First-principles data

formula; case; method; remark; result
free pair of neutral zinc and tellurium atoms; lowest-lying state found, classical elastic scattering, repulsive part of the interaction, vs. relative kinetic energy; scalar-relativistic MP2; not checked against measurements; "momentum-transfer cross section (at 100 eV) 4.39 Å²; momentum-transfer cross section (at 300 eV) 2.85 Å²"
free pair of neutral magnesium and indium atoms; lowest-lying state found, classical elastic scattering, repulsive part of the interaction, vs. relative kinetic energy; scalar-relativistic Hartree-Fock; not checked against measurements; "momentum-transfer cross section (at 100 eV) 3.73 Å²; momentum-transfer cross section (at 300 eV) 2.26 Å²; momentum-transfer cross section (at 1000 eV) 1.11 Å²; momentum-transfer cross section (at 3000 eV) 0.525 Å²"
an isolated pair of neutral Pb and Bi atoms; lowest electronic state found, classical scattering by the repulsive part of the potential, by centre-of-mass energy; scalar-relativistic PBE0; not checked against measurements; "momentum-transfer cross section (at 100 eV) 6.44 Å²; momentum-transfer cross section (at 300 eV) 4.33 Å²; momentum-transfer cross section (at 1000 eV) 2.58 Å²; momentum-transfer cross section (at 3000 eV) 1.48 Å²"
an isolated pair of neutral Li and Se atoms; lowest electronic state found, classical scattering by the repulsive part of the potential, by centre-of-mass energy; scalar-relativistic ωB97M-V; not checked against measurements; "momentum-transfer cross section (at 100 eV) 1.76 Å²; momentum-transfer cross section (at 300 eV) 0.902 Å²; momentum-transfer cross section (at 1000 eV) 0.360 Å²; momentum-transfer cross section (at 3000 eV) 0.134 Å²"
free pair of neutral gallium and antimony atoms; lowest-lying state found, classical elastic scattering, repulsive part of the interaction, vs. relative kinetic energy; scalar-relativistic Hartree-Fock; not checked against measurements; "momentum-transfer cross section (at 100 eV) 4.53 Å²; momentum-transfer cross section (at 300 eV) 2.90 Å²; momentum-transfer cross section (at 1000 eV) 1.63 Å²; momentum-transfer cross section (at 3000 eV) 0.850 Å²"
free pair of neutral titanium and technetium atoms; lowest-lying state found, classical elastic scattering, repulsive part of the interaction, vs. relative kinetic energy; scalar-relativistic MP2; "not checked against measurements; less sure, as one determinant describes the pair poorly; far from CCSD(T), as second order isn't enough"; "momentum-transfer cross section (at 100 eV) 3.53 Å²; momentum-transfer cross section (at 300 eV) 2.34 Å²; momentum-transfer cross section (at 1000 eV) 1.33 Å²; momentum-transfer cross section (at 3000 eV) 0.676 Å²"
free pair of neutral vanadium and bismuth atoms; lowest-lying state found, classical elastic scattering, repulsive part of the interaction, vs. relative kinetic energy; scalar-relativistic PBE0; not checked against measurements; "momentum-transfer cross section (at 100 eV) 5.02 Å²; momentum-transfer cross section (at 300 eV) 3.09 Å²; momentum-transfer cross section (at 1000 eV) 1.66 Å²; momentum-transfer cross section (at 3000 eV) 0.890 Å²"
free pair of neutral nickel and lead atoms; lowest-lying state found, classical elastic scattering, repulsive part of the interaction, vs. relative kinetic energy; scalar-relativistic CCSD(T); "not checked against measurements; less sure, as one determinant describes the pair poorly"; "momentum-transfer cross section (at 100 eV) 4.71 Å²; momentum-transfer cross section (at 300 eV) 3.04 Å²"
free pair of neutral scandium and tellurium atoms; lowest-lying state found, classical elastic scattering, repulsive part of the interaction, vs. relative kinetic energy; scalar-relativistic r2SCAN; not checked against measurements; "momentum-transfer cross section (at 100 eV) 4.84 Å²; momentum-transfer cross section (at 300 eV) 2.90 Å²; momentum-transfer cross section (at 1000 eV) 1.46 Å²; momentum-transfer cross section (at 3000 eV) 0.736 Å²"
free pair of neutral neon and iridium atoms; lowest-lying state found, classical elastic scattering, repulsive part of the interaction, vs. relative kinetic energy; scalar-relativistic MP2; "not checked against measurements; less sure, as one determinant describes the pair poorly"; "momentum-transfer cross section (at 100 eV) 3.37 Å²; momentum-transfer cross section (at 300 eV) 2.04 Å²; momentum-transfer cross section (at 1000 eV) 1.06 Å²; momentum-transfer cross section (at 3000 eV) 0.532 Å²"
free pair of neutral chlorine and manganese atoms; lowest-lying state found, classical elastic scattering, repulsive part of the interaction, vs. relative kinetic energy; scalar-relativistic PBE0; not checked against measurements; "momentum-transfer cross section (at 100 eV) 3.08 Å²; momentum-transfer cross section (at 300 eV) 1.82 Å²; momentum-transfer cross section (at 1000 eV) 0.922 Å²; momentum-transfer cross section (at 3000 eV) 0.428 Å²"
an isolated pair of neutral Ti and I atoms; lowest electronic state found, classical scattering by the repulsive part of the potential, by centre-of-mass energy; scalar-relativistic LDA; not checked against measurements; "momentum-transfer cross section (at 100 eV) 4.76 Å²; momentum-transfer cross section (at 300 eV) 2.90 Å²; momentum-transfer cross section (at 1000 eV) 1.47 Å²; momentum-transfer cross section (at 3000 eV) 0.753 Å²"
free pair of neutral phosphorus and niobium atoms; lowest-lying state found, classical elastic scattering, repulsive part of the interaction, vs. relative kinetic energy; scalar-relativistic LDA; not checked against measurements; "momentum-transfer cross section (at 100 eV) 3.77 Å²; momentum-transfer cross section (at 300 eV) 2.30 Å²; momentum-transfer cross section (at 1000 eV) 1.12 Å²; momentum-transfer cross section (at 3000 eV) 0.539 Å²"
an isolated pair of neutral S and Tl atoms; lowest electronic state found, classical scattering by the repulsive part of the potential, by centre-of-mass energy; scalar-relativistic LDA; not checked against measurements; "momentum-transfer cross section (at 100 eV) 4.28 Å²; momentum-transfer cross section (at 300 eV) 2.67 Å²; momentum-transfer cross section (at 1000 eV) 1.46 Å²; momentum-transfer cross section (at 3000 eV) 0.741 Å²"
free pair of neutral cobalt and gold atoms; lowest-lying state found, classical elastic scattering, repulsive part of the interaction, vs. relative kinetic energy; scalar-relativistic Hartree-Fock; not checked against measurements; "momentum-transfer cross section (at 100 eV) 4.56 Å²; momentum-transfer cross section (at 300 eV) 2.84 Å²; momentum-transfer cross section (at 1000 eV) 1.61 Å²; momentum-transfer cross section (at 3000 eV) 0.905 Å²"
free pair of neutral hydrogen and nitrogen atoms; lowest-lying state found, classical elastic scattering, repulsive part of the interaction, vs. relative kinetic energy; scalar-relativistic CCSD(T); not checked against measurements; "momentum-transfer cross section (at 100 eV) 0.380 Å²; momentum-transfer cross section (at 300 eV) 0.143 Å²; momentum-transfer cross section (at 1000 eV) 0.0334 Å²"